Computed values

compound	case	functional	remark	Arrhenius activation energy of molecular desorption (250 °C) [eV]	log10 of the rate constant of molecular desorption in s⁻¹ (150 °C)	log10 of the rate constant of molecular desorption in s⁻¹ (250 °C)	log10 of the rate constant of molecular desorption in s⁻¹ (350 °C)	log10 of the rate constant of molecular desorption in s⁻¹ (450 °C)
amorphous SiO2 with 4.1 OH per nm²	bis(ethylbenzene)molybdenum adsorbed, 1.45 nm² cell	transition-state theory on ωB97M-V//r2SCAN+rVV10	not checked against measurements; one patch of a glass that a learned potential made; the slab has a lower form	1.21	4.0	6.8	8.6	10.0